DFT results

* CaTi2O5 in C2: DFT (PBEsol) reciprocal of the direction-averaged inverse hole effective mass 4.827 mₑ
* Li2GeI4 in C2/m: r2SCAN meta-GGA reciprocal of the direction-averaged inverse hole effective mass 0.673 mₑ
* In2SnTe2S3 in P1: r2SCAN meta-GGA (remark: doubtful) reciprocal of the direction-averaged inverse hole effective mass 0.733 mₑ
* LaGeN2F in Cmcm: DFT (PBEsol) reciprocal of the direction-averaged inverse hole effective mass 0.861 mₑ, modulus of rigidity (Hill average) 24.35 GPa, VRH Young's modulus 63.60 GPa, maximum zone-centre vibrational frequency of the computational cell 954.7 cm⁻¹, ν (Hill average) 0.306, polycrystalline P-wave velocity 3.939 km s⁻¹